otherwise H-covered Si(001)-2×1, band of the symmetric Si-H stretch of SiH3 bonded to Ge (2 modes per cell) at the reacting site after the step Si2H6(g) → SiH3* + SiH3* (at the two atoms of one dimer (bare Ge and bare Ge)), 2.4 nm² cell | r2SCAN+rVV10 (remark: the product may have lower forms) | intensity-weighted ⟨ν̃_harm⟩ 2201 cm^-1 | anharmonic frequency (Morse estimate) 2124 cm^-1 | harmonic wavenumber ν̃ of the deuterated analogue (D instead of H) 1566 cm^-1
SiO2 (amorphous, surface OH: 4.1 nm⁻²), band of the bend of OH bonded to Si (mixed with the Si-O stretch of OH bonded to Si; motion of the slab's own bonds; the lower in wavenumber of 2 such; one mode per cell) at the reacting site before the step O-H* + O-SiH3* → (O)2SiH2* + H2 (earlier: SiH3(NiPr2) binds at O-H and loses NiPr2 as HNiPr2), slab model with a cell area of 1.5 nm² | r2SCAN+rVV10 (remark: such values missed their lab check in r2SCAN+rVV10; one small patch, and a learned potential made the glass) | ω_harm 1052 cm^-1 | harmonic wavenumber ν̃ of the deuterated analogue (D instead of H) 1018 cm^-1